Computed values

With rev-vdW-DF2//r2SCAN+rVV10, we obtain for the reaction O-Cu(dmap)* + N2H4 → O-Cu(NHNH2)* + Hdmap (co-reactant's ligand exchange; following O-H* + Cu(dmap)2 → O-Cu(dmap)* + Hdmap; the grafted Cu is bonded to one O and one OH of the surface; dmap = 1-dimethylamino-2-propoxo) on α-cristobalite SiO2(101) with 4.9 single silanols per nm² (1.63 nm² cell) (remark: r2SCAN+rVV10 missed its lab check on barriers; a lower path may exist; the reference surface relaxed to a lower form) an activation barrier from the adsorbed state of 0.84 eV, an E_TS − E(separated reactants) of -0.05 eV, a reverse activation energy from the adsorbed products of 0.27 eV and an effective energy barrier including the desorption step (largest climb from any state to any later state) of 1.55 eV.
With HISS, we obtain for a near-interface O vacancy with added NH, for a-HfO2 on a-In2O3 (in the amorphous HfO2, 5.4 Å away from interface 1) (remark: one site in one model; the passivant doesn't stay bonded at the defect; includes a wider rearrangement of the stack; an unsure charge correction; its depth differs with its charge; the same calculation in HSE06 missed its lab check) a defect level (+6/+4) above E_V of a-In2O3 of 2.09 eV, a defect level (+6/0) above E_V of a-In2O3 of 1.99 eV and a defect level (+4/0) above E_V of a-In2O3 of 1.94 eV.
With r2SCAN, we obtain for the Al-N pair (Al(La)–N(O)) in hexagonal La2O3 (space group P-3m1, no. 164) (charge +4, at a 4-fold site of O, C1 symmetry, local vibrational mode: the 5th highest of 6) (remark: its lab check passed, but had no case like this) a harmonic frequency of 680 1/cm.
With ωB97X-D3(BJ), we obtain for the reactant complex of the gas-phase protolysis TaH2Cp2Cl + HCl → TaHCp2Cl2 + H2 (spin-zero state) a scissile Ta–H bond distance of 1.75 angstrom, a MBO of the Ta–H bond that breaks in the reaction of 0.92, a scissile H–Cl bond distance of 1.31 angstrom, a MBO of the H–Cl bond that breaks in the reaction of 0.90, a r(Ta–Cl) for the bond made in the reaction of 4.50 angstrom and a tantalum-chlorine bond order from Mayer analysis for the bond that the reaction forms of 0.00.